## Y8Rh3Pd21 (space group #225)
r2SCAN results
V/N: 17.1 Å³ per atom

## ZnGa4As4Te (space group #164)
r2SCAN+rVV10 results
V/N: 23.5 Å³ per atom

## Cu4Zr6N6Se5 (space group R-3m)
r2SCAN results
V/N: 15.4 Å³ per atom

## Co5Si3 (space group #193)
r2SCAN results
V/N: 10.9 Å³ per atom